Computed values

silver chloride (100)/ilmenite-type calcium stannate (0001) heterostructure | r²SCAN+rVV10 with HSE06 band edges | valence offset (film less substrate): 1.74 eV | conduction offset (film less substrate): -0.701 eV
MgAl2Se4(0001)/gallium arsenide (111)B heterostructure | r²SCAN+rVV10 with HSE06 band edges | valence offset (film less substrate): -1.63 eV | conduction offset (film less substrate): -0.978 eV
InSb0.1875As0.8125–Cd0.75Mg0.25S0.5Se0.5 heterointerface, strained to InAs (110) | HSE06 + spin-orbit coupling | hole barrier from the first layer into the second: 1.41 eV | calculated first layer's gap: 0.136 eV | calculated second layer's gap: 1.95 eV
I-42d CuBSe2(110) on P63/mmc MoTe2(0001), fit 2 | r²SCAN+rVV10 | work of separation: 0.262 J/m² | shortest distance across: 3.54 Å | interface dipole: -0.101 eV
vertical indium oxybromide/tin disulfide heterostructure of monolayers | r²SCAN+rVV10 with HSE06 band edges (remark: this method failed a lab check: barrier for holes) | hole barrier from the lower sheet into the upper: 0.575 eV
tetragonal lead titanate (100)/krypton difluoride (101) | r²SCAN+rVV10 | work of separation: 0.989 J/m² | shortest distance across: 1.78 Å | interface dipole: -2.41 eV
C2/m Al2O3(100) on Pnma MgB4(001) | r²SCAN+rVV10 | work of separation: 0.882 J/m² | shortest distance across: 1.66 Å | interface dipole: -1.92 eV
nickel disilicide (110)/molybdenum disulfide monolayer | r²SCAN+rVV10 with HSE06 band edges (remark: this method failed a lab check: a barrier's change between two contacts, against spectra) | electron barrier: 0.704 eV | hole barrier: 1.37 eV
sodium chloride (100)/lead chlorofluoride (001) heterostructure | r²SCAN+rVV10 with HSE06 band edges | valence offset (film less substrate): -0.00251 eV | conduction offset (film less substrate): 2.40 eV
Mo3Ga(111) on top of titanium disulfide (0001) | r²SCAN+rVV10 with HSE06 band edges (remark: this method failed a lab check: a barrier's change between two metals on one substrate) | electron barrier: 0.247 eV | hole barrier: 0.367 eV
V3Ge on top of germanium(100) | r²SCAN with HSE06 band edges | electron barrier: 0.578 eV | hole barrier: 0.0748 eV
Ibam SiS2(010) on R3m GeTe(11-20) | r²SCAN+rVV10 with HSE06 band edges | valence offset (film less substrate): -2.20 eV | conduction offset (film less substrate): 0.973 eV
In0.5Al0.1875Ga0.3125P–Al0.8125Ga0.1875As0.1875P0.75Sb0.0625 heterointerface, strained to GaAs (001) | HSE06 + spin-orbit coupling | electron barrier from the first layer into the second: -0.374 eV | hole barrier from the first layer into the second: -0.0764 eV | calculated first layer's gap: 2.16 eV | calculated second layer's gap: 1.71 eV
Pm-3m Mg3NF3(100) on F-43m GaAs(110) | r²SCAN+rVV10 with HSE06 band edges | valence offset (film less substrate): -1.80 eV | conduction offset (film less substrate): 2.38 eV
P2/c ScTaO4(010) on P2/c MgWO4(010) | r²SCAN+rVV10 | work of separation: 2.03 J/m² | shortest distance across: 2.11 Å | interface dipole: 0.344 eV
Pnma NiSi(111) on C2/c Li3TaO4(001) | r²SCAN+rVV10 (remark: this method failed a lab check: work of separation) | work of separation: 1.28 J/m²
CaSnF6(01-12)/arsenic telluride (100) heterostructure | r²SCAN+rVV10 with HSE06 band edges | valence offset (film less substrate): -6.49 eV | conduction offset (film less substrate): 0.812 eV
Ta2Si on Si(001) | r²SCAN | interface energy: 1.51 J/m²
zirconium disilicide (010)/SrCuAs(10-10) | r²SCAN+rVV10 (remark: this method failed a lab check: work of separation) | work of separation: 1.80 J/m²
strontium metaniobate (101)/copper indium diselenide (101) | r²SCAN+rVV10 | work of separation: 0.726 J/m² | shortest distance across: 2.17 Å | interface dipole: -0.901 eV
lanthanum copper oxysulfide (102)/strontium titanate (100) heterostructure | r²SCAN+rVV10 with HSE06 band edges | valence offset (film less substrate): 1.85 eV | conduction offset (film less substrate): 1.37 eV
NdGa2(0001)/silver orthosilicate (101) | r²SCAN+rVV10 (remark: this method failed a lab check: work of separation) | work of separation: 4.42 J/m²
MgSr3O (#221) | r²SCAN+rVV10 | density: 3.42 g/cm³ | energy above competing phases: 68 meV/atom | cohesive energy: 3.28 eV/atom | states at Fermi level: 0.72 per eV per atom
indium nitride (10-10)/SrGa2Te4(010) | r²SCAN+rVV10 | work of separation: 0.910 J/m² | shortest distance across: 2.49 Å | interface dipole: 1.28 eV
BaAg2(112) on top of silicon carbide (110) [F-43m] | r²SCAN+rVV10 with HSE06 band edges (remark: this method failed a lab check: a barrier's change between two metals on one substrate) | electron barrier: 0.515 eV | hole barrier: 1.71 eV
trirutile-type NiSb2O6 | r²SCAN | density: 6.60 g/cm³ | energy above competing phases: -131 meV/atom | cohesive energy: 4.50 eV/atom
niobium diantimonide (001) on top of InGaN2(010) [wurtzite (10-10)], fit 2 | r²SCAN+rVV10 with HSE06 band edges (remark: this method failed a lab check: a barrier's change between two metals on one substrate) | electron barrier: -0.00503 eV | hole barrier: 1.60 eV
titanium trialuminide (101) on top of SrGa4O7(100) | r²SCAN+rVV10 with HSE06 band edges (remark: this method failed a lab check: a barrier's change between two metals on one substrate) | electron barrier: 0.735 eV | hole barrier: 3.64 eV
sodium(100)/zirconium carbide (100) | r²SCAN+rVV10 | work of separation: 0.897 J/m² | shortest distance across: 2.51 Å | contact potential: -1.44 eV
Fm-3m Au(100) on P4/nmm SmSF(001) | r²SCAN+rVV10 with HSE06 band edges (remark: this method failed a lab check: a barrier's change between two metals on one substrate; 4f levels left out) | electron barrier: 0.0308 eV | hole barrier: 2.01 eV
Ru(0001) on Ta-ended TaN(10−11) (tungsten carbide structure) | r²SCAN+rVV10 | work of separation: 4.99 J/m² | work of adhesion (at most twice the metal's surface energy): 4.99 J/m² | contact angle: 57.5 degrees | spacing: 2.26 Å
LSO(11-1)/strontium disulfide (100) heterostructure | r²SCAN+rVV10 with HSE06 band edges | valence offset (film less substrate): -3.12 eV | conduction offset (film less substrate): 1.02 eV